{"compound": "monoclinic In2Ga2AlN5", "space_group": "No. 5", "method": "HSE06 hybrid DFT", "calculated VBM–CBM gap [eV]": 2.16}
{"compound": "hexagonal SrAu3Ga2", "space_group": "No. 191", "method": "HSE06 hybrid DFT", "calculated VBM–CBM gap [eV]": 0.00}
{"compound": "cubic Mn2FeAs(110)", "space_group": "No. 216", "system": "8.0 Å thick film", "method": "DFT (PBEsol)", "remark": "doubtful", "calculated VBM–CBM gap [eV]": 0.00}
{"compound": "tetragonal SrAgCu", "space_group": "No. 119", "method": "HSE06 hybrid DFT", "calculated VBM–CBM gap [eV]": 0.00}
{"compound": "monoclinic TaPt2Se3Te3(010)", "space_group": "No. 8", "system": "3.8 Å thick film", "method": "SOGGA", "calculated VBM–CBM gap [eV]": 0.00}
{"compound": "tetragonal MgAg2SiS4(100)", "space_group": "No. 121", "system": "13.7 Å thick film", "method": "HSEsol", "calculated VBM–CBM gap [eV]": 2.14}
{"compound": "tetragonal BaAu2BiSb(100)", "space_group": "No. 129", "system": "7.4 Å thick film", "method": "r2SCAN+rVV10", "calculated VBM–CBM gap [eV]": 0.00}
{"compound": "cubic MgZrPtPd(110)", "space_group": "No. 216", "system": "9.2 Å thick film", "method": "HSE06 hybrid DFT", "calculated VBM–CBM gap [eV]": 0.00}
{"compound": "full-Heusler ZrNi2In", "method": "MS-PBEl", "calculated VBM–CBM gap [eV]": 0.00}
{"compound": "trigonal SrCa2Te3(10-10)", "space_group": "No. 164", "system": "11.8 Å thick film", "method": "HSE06 hybrid DFT", "calculated VBM–CBM gap [eV]": 1.26}
{"compound": "CN", "space_group": "Pnnm", "method": "HSEsol", "calculated VBM–CBM gap [eV]": 5.18}
{"compound": "trigonal NbMoN(11-20)", "space_group": "No. 156", "system": "4.6 Å thick film", "method": "r2SCAN meta-GGA", "calculated VBM–CBM gap [eV]": 0.00}
{"compound": "cubic AgInSn", "space_group": "No. 216", "method": "r2SCAN meta-GGA", "calculated VBM–CBM gap [eV]": 0.00}
{"compound": "tetragonal AgSbH4F2", "space_group": "No. 139", "method": "HSEsol", "calculated VBM–CBM gap [eV]": 0.00}
{"compound": "orthorhombic InAlN2", "space_group": "No. 33", "experiment": "Al0.5In0.5N (alloy, wurtzite, P63mc): optical gap = 2.56 eV (film, sputtered on sapphire, degenerate n-type 10^20-10^21 cm-3, Burstein-Moss shifted)", "method": "HSEsol", "calculated VBM–CBM gap [eV]": 2.77}
{"compound": "triclinic Ag2PdCoF6", "space_group": "No. 2", "method": "HSE06 hybrid DFT", "calculated VBM–CBM gap [eV]": 1.82}
{"compound": "monoclinic TlHfSe2Cl", "space_group": "No. 11", "method": "HSE06 hybrid DFT", "calculated VBM–CBM gap [eV]": 1.78}
{"compound": "trigonal TaCrGaC(11-20)", "space_group": "No. 164", "system": "4.5 Å thick film", "method": "r2SCAN+rVV10", "calculated VBM–CBM gap [eV]": 0.00}
{"compound": "tetragonal Sc4FeAl3(110)", "space_group": "No. 123", "system": "9.1 Å thick film", "method": "DFT (PBEsol)", "calculated VBM–CBM gap [eV]": 0.00}
{"compound": "monoclinic AgAuIn2O4", "space_group": "No. 10", "method": "HSE06 hybrid DFT", "calculated VBM–CBM gap [eV]": 1.40}
{"compound": "tetragonal Y2HfRh2(100)", "space_group": "No. 127", "system": "13.9 Å thick film", "method": "DFT-LDA", "calculated VBM–CBM gap [eV]": 0.00}
{"compound": "monoclinic SrPb2Te2Se", "space_group": "No. 12", "method": "r2SCAN meta-GGA", "calculated VBM–CBM gap [eV]": 1.60}
{"compound": "ZrNiCuAl", "space_group": "P-6m2", "system": "(11-20) surface, 10.3 Å film", "method": "HSE06 hybrid DFT", "calculated VBM–CBM gap [eV]": 0.00}
{"compound": "cubic H8N2ClF", "space_group": "No. 216", "method": "HSE06 hybrid DFT", "calculated VBM–CBM gap [eV]": 7.09}